Pd6Cu5Ge (Cmmm) by r2SCAN → average volume per atom 13.4 A^3/atom
InAg₁₄Cu (Amm2) by r2SCAN → average volume per atom 17.2 A^3/atom